Calculated properties

C28H34CuN4O6 [P-1] was studied in r2SCAN+rVV10, where its elastic constant C11 equals 16.7 GPa, its elastic constant C12 equals 12.2 GPa, its elastic constant C13 equals 9.3 GPa, its elastic constant C22 equals 19.0 GPa, its elastic constant C23 equals 16.3 GPa and its elastic constant C33 equals 49.6 GPa.
SrCa3Si4 [Pmm2] was studied in DFT (r2SCAN), where its elastic constant C44 equals 34.8 GPa, its elastic constant C55 equals 35.5 GPa and its elastic constant C66 equals 52.6 GPa.
Within DFT (r2SCAN), Sr4Zn [I4/m] is found to have an elastic constant C11 of 21.2 GPa, an elastic constant C12 of 15.8 GPa, an elastic constant C13 of 6.4 GPa, an elastic constant C33 of 33.7 GPa, an elastic constant C44 of 9.8 GPa and an elastic constant C66 of 12.8 GPa.
Within DFT (r2SCAN), ZnAl2SeS3 [P1] is found to have an elastic constant C11 of 73.2 GPa, an elastic constant C12 of 35.1 GPa, an elastic constant C13 of 39.9 GPa, an elastic constant C22 of 71.8 GPa, an elastic constant C23 of 39.5 GPa and an elastic constant C33 of 78.5 GPa.
Within r2SCAN+rVV10, Cs2PaSeI5 [I4mm] is found to have an elastic constant C11 of 25.5 GPa, an elastic constant C12 of 7.5 GPa, an elastic constant C13 of 9.9 GPa, an elastic constant C33 of 18.8 GPa, an elastic constant C44 of 8.6 GPa and an elastic constant C66 of 4.0 GPa.
Within DFT (r2SCAN), BaCaTiO4 [P21/m] (remark: elastically unstable) is found to have an elastic constant C46 of -9.4 GPa.
Within DFT (r2SCAN), Ag2MgPdF6 [C2/m] (remark: elastically unstable) is found to have an elastic constant C44 of -0.9 GPa, an elastic constant C55 of 18.7 GPa, an elastic constant C66 of 9.3 GPa, an elastic constant C15 of 0.1 GPa, an elastic constant C25 of 8.3 GPa and an elastic constant C35 of 30.3 GPa.
CsAg(NO3)2 [C2/m] was studied in DFT (r2SCAN), where its elastic constant C11 equals 38.3 GPa, its elastic constant C12 equals 15.4 GPa, its elastic constant C13 equals 15.5 GPa, its elastic constant C22 equals 38.0 GPa, its elastic constant C23 equals 11.9 GPa and its elastic constant C33 equals 46.3 GPa.
V3Ru2Pt3 [Immm] was studied in DFT (r2SCAN), where its elastic constant C44 equals 179 GPa, its elastic constant C55 equals 137 GPa and its elastic constant C66 equals 168 GPa.
Within DFT (r2SCAN), Ni2IrZn4 [I4/mmm] is found to have an elastic constant C11 of 227 GPa, an elastic constant C12 of 114 GPa, an elastic constant C13 of 141 GPa, an elastic constant C33 of 171 GPa, an elastic constant C44 of 107 GPa and an elastic constant C66 of 83.5 GPa.
Ta2Ru2SbAs [Pm] was studied in DFT (r2SCAN), where its elastic constant C44 equals 76.5 GPa, its elastic constant C55 equals 71.8 GPa, its elastic constant C66 equals 71.4 GPa, its elastic constant C15 equals 0.0 GPa, its elastic constant C25 equals 7.6 GPa and its elastic constant C35 equals -7.0 GPa.
BaSrNi [P21/m] was studied in r2SCAN+rVV10, where its elastic constant C44 equals 4.0 GPa, its elastic constant C55 equals 1.6 GPa, its elastic constant C66 equals 8.4 GPa, its elastic constant C15 equals 3.2 GPa, its elastic constant C25 equals 3.4 GPa and its elastic constant C35 equals -2.8 GPa.
Within DFT (r2SCAN), LaPdF6 [P-1] is found to have an elastic constant C44 of 54.6 GPa, an elastic constant C55 of 39.1 GPa, an elastic constant C66 of 29.7 GPa, an elastic constant C14 of -23.5 GPa, an elastic constant C15 of 11.5 GPa and an elastic constant C16 of -7.1 GPa.
Within DFT (r2SCAN), ScTiIrCu [F-43m] is found to have an elastic constant C11 of 191 GPa, an elastic constant C12 of 142 GPa and an elastic constant C44 of 55.9 GPa.
Within DFT (r2SCAN), WMnFeGa [F-43m] is found to have an elastic constant C11 of 242 GPa, an elastic constant C12 of 134 GPa and an elastic constant C44 of 137 GPa.
YTi2Ir3 [P4/mmm] was studied in DFT (r2SCAN), where its elastic constant C11 equals 304 GPa, its elastic constant C12 equals 111 GPa, its elastic constant C13 equals 132 GPa, its elastic constant C33 equals 375 GPa, its elastic constant C44 equals 70.8 GPa and its elastic constant C66 equals 82.9 GPa.